[r2SCAN] In4NAs3 (space group P-4m2, #115), neutral N self-interstitial, 32-atom host supercell: calculated gap between filled and empty levels = 0.000 eV
[BLYP] Mn2SnS4 (space group Cmmm, #65), Br at the S position (5-fold site), 1 out of 16: calculated gap between filled and empty levels = 0.000 eV
[PBEsol] Li4CdP2 (space group R-3m), neutral P-on-Cd antisite, 28-atom cell: calculated gap between filled and empty levels = 0.000 eV
[DD-r²SCANH] hexagonal LaBr3, Se at the Br position, 1 out of 18: calculated gap between filled and empty levels = 2.698 eV, net spin moment of the cell = 1 μB, largest spin moment on one atom = 0.519 μB
[vdW-DF] Cu2ZnSnSe4 (space group I-42m), Hf substituting for Sn, 1 in 5: calculated gap between filled and empty levels = 0.073 eV
[r²SCAN0] CsKPdH4 (space group I-4m2, #119), Ba at the Cs position, 1 out of 4: calculated gap between filled and empty levels = 0.000 eV
[B3PW91] Al4P3As (space group Amm2), neutral As vacancy, 32-atom cell (remark: doubtful): calculated gap between filled and empty levels = 0.000 eV, net spin moment of the cell = 0.500 μB, largest spin moment on one atom = 0.045 μB
[HSE06] Ge3Sb2Se2Te4 (space group Cm), neutral Se-on-Ge antisite (site 2 of 3), 33-atom cell: calculated gap between filled and empty levels = 0.000 eV